Computed values

Compound; Case; Theory; Remark; Segregation energy relative to a substitutional site in bulk Cu (negative = favorable segregation) [eV]
Au at the Σ3 symmetric tilt boundary with (112) boundary plane and [1-10] tilt axis in fcc Cu; Cu substitutional site, 2.5 Å off the boundary plane, 1 solute/0.63 nm²; DFT-r2SCAN; this method missed its lab check; -0.08